Simulation summary

Q: What does optB88-vdW give for neutral interstitial gallium in BaGa [P6<sub>3</sub>/mmc] (cell size N<sub>atoms</sub> = 24) (remark: doubtful)?
A: The density of states within about 0.4 eV of the Fermi level is 0.804 states/eV per atom.

Q: What does GAM give for MgTiRh<sub>4</sub>Zn<sub>2</sub> [P4/mmm]?
A: The density of states within about 0.4 eV of the Fermi level is 0.444 states/eV per atom.

Task: estimate the r2SCAN result for anti-CdI2-type CTa<sub>2</sub>.
Answer: density of states within about 0.4 eV of the Fermi level 0.231 states/eV per atom

Q: What does r2SCAN+SOC give for neutral antisite platinum on the boron sublattice in CaPt<sub>3</sub>B [P-6m2] (cell size N<sub>atoms</sub> = 30)?
A: The density of states within about 0.4 eV of the Fermi level is 0.315 states/eV per atom.

Q: What does r2SCAN+rVV10 give for Co<sub>6</sub>Ga<sub>5</sub>Ge [Cmmm]?
A: The density of states within about 0.4 eV of the Fermi level is 0.451 states/eV per atom, the spin polarisation near the Fermi level is 21.58 % and the largest spin moment on one atom is 0.638 μB.

Task: estimate the HSE06 result for titanium-site vanadium in Ti<sub>2</sub>GaC MAX phase [P6<sub>3</sub>/mmc] (1 of 16 replaced).
Answer: density of states within about 0.4 eV of the Fermi level 0.263 states/eV per atom

Q: What does LDA (VWN) give for yttrium-site lutetium (site 2 of 2) in SrY<sub>4</sub>Se<sub>5</sub> [R-3m] (25% Lu-doped)?
A: The density of states within about 0.4 eV of the Fermi level is 0.423 states/eV per atom.

Task: estimate the r2SCAN result for copper-site cadmium (next to 8 Au and 4 Zn) in Au<sub>4</sub>Cu<sub>3</sub>Zn [C2/m] (1 of 12 replaced).
Answer: density of states within about 0.4 eV of the Fermi level 0.297 states/eV per atom